Computed values

At the DFT (r2SCAN) level, B19 MoPt shows a maximum first-shell bond length around platinum of 2.832 Å. At the DFT (r2SCAN) level, TiIrRhPt in Pmmm (-3% uniaxial strain along [100]) shows a maximum first-shell bond length around platinum of 2.773 Å and an average lateral strain of 1.032 %.